Calculated properties

reaction Al(N(CH3)2)(iPr-amd)* → Al(N(CH3)2)* + iPr-amd* on Al-terminated NiAl(100), iPr-amd: N,N'-diisopropylacetamidinate; harmonic transition-state theory on r²SCAN+rVV10//rev-vdW-DF2 (remark: the same calculation in rev-vdW-DF2 missed its lab check on barriers); log10 of the forward rate constant in s⁻¹ (200 °C): 6.4; log10 of the forward rate constant in s⁻¹ (300 °C): 7.6; log10 of the forward rate constant in s⁻¹ (400 °C): 8.5; log10 of the backward rate constant in s⁻¹ (300 °C, per site at unit coverages): 2.1
reaction CH₃NC(CH₂)NCH₂* → CH₃NC(CH₂)N* + CH₂* on Al/Cu-terminated η2-CuAl(001) (axes b < c < a); harmonic transition-state theory on rev-vdW-DF2 (remark: this method missed its lab check on barriers); log10 of the forward rate constant in s⁻¹ (200 °C): -2.1; log10 of the forward rate constant in s⁻¹ (300 °C): 0.7; log10 of the forward rate constant in s⁻¹ (400 °C): 2.6; log10 of the backward rate constant in s⁻¹ (300 °C, per site at unit coverages): -6.6
Al–Cl bond scission in Al(Me-amd)Cl₂* yielding Al(Me-amd)Cl* + Cl* on the Al/Ru termination of RuAl(110), Me-amd: N,N'-dimethylacetamidinate; harmonic transition-state theory on rev-vdW-DF2 (remark: this method missed its lab check on barriers); log10 of the forward rate constant in s⁻¹ (200 °C): 11.0; log10 of the forward rate constant in s⁻¹ (300 °C): 11.2; log10 of the forward rate constant in s⁻¹ (400 °C): 11.3; log10 of the backward rate constant in s⁻¹ (300 °C, per site at unit coverages): 9.7; log10 of the reaction probability per collision from the gas (300 °C): 0.0
reaction MoH2(EtCp)2* + O* → MoH2(EtCp)* + cyclo[C(CH2CH3)(O)CHCHCHCH]* on Mo(110); harmonic transition-state theory on r²SCAN+rVV10//rev-vdW-DF2 (remark: the same calculation in rev-vdW-DF2 missed its lab check on barriers; an adsorbate's ring lies on the surface, and has nearly left its metal; the saddle is only one stage's, and another may be higher; the barrier may be too low, as DFT didn't follow the whole path; DFT didn't follow the whole path); log10 of the forward rate constant in s⁻¹ (200 °C, per site at unit coverages): -9.5; log10 of the forward rate constant in s⁻¹ (300 °C, per site at unit coverages): -5.7; log10 of the forward rate constant in s⁻¹ (400 °C, per site at unit coverages): -3.0
CHOH(ads) → COH(ads) + H(ads) on Al-terminated Ni₂Al₃(10-11); harmonic transition-state theory on r²SCAN+rVV10//rev-vdW-DF2 (remark: the same calculation in rev-vdW-DF2 missed its lab check on barriers); log10 of the forward rate constant in s⁻¹ (200 °C): -1.8; log10 of the forward rate constant in s⁻¹ (300 °C): 1.0; log10 of the forward rate constant in s⁻¹ (400 °C): 2.9; log10 of the backward rate constant in s⁻¹ (300 °C, per site at unit coverages): -1.4
reaction Ru(EtCp)(dmpd)* → Ru(CH3C(CH)CHC(CH2)CH3)(EtCp)* + H* on Ru(10-15) precovered with 5.9 NH per nm², 1.69 nm² cell, dmpd: 2,4-dimethylpentadienyl; harmonic transition-state theory on optB88-vdW//rev-vdW-DF2 (remark: the same calculation in rev-vdW-DF2 missed its lab check on clean surfaces' barriers; the layer rearranges into a higher form than its reference, and a lower one may exist; the search may have missed a lower arrangement of the layer; may be too fast, as any rise to the separated fragments isn't counted); log10 of the forward rate constant in s⁻¹ (200 °C): 11.9; log10 of the forward rate constant in s⁻¹ (300 °C): 12.1; log10 of the forward rate constant in s⁻¹ (400 °C): 12.3; log10 of the reaction probability per collision from the gas (300 °C, if the layer doesn't block it): 0.0
NH* → H* + N* on Pt(111); harmonic transition-state theory on rev-vdW-DF2 (remark: this method missed its lab check on barriers); log10 of the forward rate constant in s⁻¹ (200 °C): 1.0; log10 of the forward rate constant in s⁻¹ (300 °C): 3.2; log10 of the forward rate constant in s⁻¹ (400 °C): 4.7; log10 of the backward rate constant in s⁻¹ (300 °C, per site at unit coverages): 4.6
surface reaction SiCl₄(a) → SiCl₃(a) + Cl(a) on the Si termination of Mo₃Si(110) in the presence of 8.9 preadsorbed Si atoms per nm², slab cell with a surface area of 1.35 nm²; harmonic transition-state theory on optB88-vdW//rev-vdW-DF2 (remark: the same calculation in rev-vdW-DF2 missed its lab check on clean surfaces' barriers; may be too fast, as any rise to the separated fragments isn't counted); log10 of the forward rate constant in s⁻¹ (200 °C): 0.5; log10 of the forward rate constant in s⁻¹ (300 °C): 2.6; log10 of the forward rate constant in s⁻¹ (400 °C): 4.0; log10 of the reaction probability per collision from the gas (300 °C): -8.1
NbF₅* dissociation into NbF₄* and F* on Si-terminated NbSi₂(10-12) with 5.2 preadsorbed I atoms per nm², slab cell with a surface area of 1.53 nm²; harmonic transition-state theory on optB88-vdW//rev-vdW-DF2 (remark: the same calculation in rev-vdW-DF2 missed its lab check on clean surfaces' barriers; the saddle is mainly another motion than the bond's breaking; may be too fast, as any rise to the separated fragments isn't counted); log10 of the forward rate constant in s⁻¹ (200 °C): 7.8; log10 of the forward rate constant in s⁻¹ (300 °C): 8.6; log10 of the forward rate constant in s⁻¹ (400 °C): 9.1
CO loss from cyclo[C(CHCO)CHCHCHCH]* on Rh(100) to give cyclo[C(CH)CHCHCHCH]* and CO*; harmonic transition-state theory on rev-vdW-DF2 (remark: this method missed its lab check on barriers); log10 of the forward rate constant in s⁻¹ (200 °C): 7.9; log10 of the forward rate constant in s⁻¹ (300 °C): 9.0; log10 of the forward rate constant in s⁻¹ (400 °C): 9.7; log10 of the backward rate constant in s⁻¹ (300 °C, per site at unit coverages): 3.1
AlH₃* + CuI* → AlH₃I* + Cu* over the Al/Cu-terminated (101) face of theta-CuAl₂; harmonic transition-state theory on optB88-vdW//rev-vdW-DF2 (remark: the same calculation in rev-vdW-DF2 missed its lab check on barriers; further bonds break past the saddle); log10 of the forward rate constant in s⁻¹ (200 °C, per site at unit coverages): 9.3; log10 of the forward rate constant in s⁻¹ (300 °C, per site at unit coverages): 9.9; log10 of the forward rate constant in s⁻¹ (400 °C, per site at unit coverages): 10.2; log10 of the backward rate constant in s⁻¹ (300 °C, per site at unit coverages): 11.6
CoCl₂* dissociation to CoCl* and Cl* on the Al/Co-terminated CoAl(110) surface at a preadsorbed C₂H₅ coverage of 5.5 nm⁻², slab cell with a surface area of 0.91 nm²; harmonic transition-state theory on r²SCAN+rVV10//rev-vdW-DF2 (remark: the same calculation in rev-vdW-DF2 missed its lab check on clean surfaces' barriers; the energy of spin polarization is rev-vdW-DF2's; the layer rearranges into a higher form than its reference, and a lower one may exist; the saddle has no imaginary mode on a rigid slab; the search may have missed a lower arrangement of the layer; the slab's lower magnetic state isn't used; may be off by tenths of an eV, from the treatment of spin); log10 of the forward rate constant in s⁻¹ (200 °C): 11.6; log10 of the forward rate constant in s⁻¹ (300 °C): 11.8; log10 of the forward rate constant in s⁻¹ (400 °C): 11.9
the reaction Si2H6* → 2 SiH3* on Co/Si-terminated CoSi(100) precovered with 3.4 CO per nm², 1.17 nm² cell; harmonic transition-state theory on RPBE//rev-vdW-DF2 (remark: it may split as it lands); log10 of the forward rate constant in s⁻¹ (200 °C): 5.4; log10 of the forward rate constant in s⁻¹ (300 °C): 6.5; log10 of the forward rate constant in s⁻¹ (400 °C): 7.3
the reaction Zr(CH3NCH2)(N(CH3)2)* → Zr(N(CH3)2)* + CH3NCH2* on Al-terminated D023-ZrAl3(110); harmonic transition-state theory on optB88-vdW//rev-vdW-DF2 (remark: the same calculation in rev-vdW-DF2 missed its lab check on barriers); log10 of the forward rate constant in s⁻¹ (200 °C): -0.5; log10 of the forward rate constant in s⁻¹ (300 °C): 2.1; log10 of the forward rate constant in s⁻¹ (400 °C): 3.9; log10 of the backward rate constant in s⁻¹ (300 °C, per site at unit coverages): 9.2
reaction SiH3CH3* → CH3* + SiH3* on Si-terminated IrSi(011) (axes b < a < c) precovered with 7.6 Si per nm², slab cell with a surface area of 1.57 nm²; harmonic transition-state theory on r²SCAN+rVV10//rev-vdW-DF2 (remark: the same calculation in rev-vdW-DF2 missed its lab check on clean surfaces' barriers; the surface itself rearranges); log10 of the forward rate constant in s⁻¹ (200 °C): -4.2; log10 of the forward rate constant in s⁻¹ (300 °C): -1.6; log10 of the forward rate constant in s⁻¹ (400 °C): 0.3; log10 of the backward rate constant in s⁻¹ (300 °C, per site at unit coverages): -10.7; log10 of the reaction probability per collision from the gas (300 °C): -13.2
MoO₂Br(ads) → MoOBr(ads) + O(ads) on Si-terminated Mo₅Si₃(110); harmonic transition-state theory on rev-vdW-DF2 (remark: this method missed its lab check on barriers; the barrier may be far too high, as the top wasn't joined to the reactant; no saddle, as the path falls straight to the products); log10 of the forward rate constant in s⁻¹ (200 °C): 8.7; log10 of the forward rate constant in s⁻¹ (300 °C): 9.5; log10 of the forward rate constant in s⁻¹ (400 °C): 10.1; log10 of the backward rate constant in s⁻¹ (300 °C, per site at unit coverages): 6.1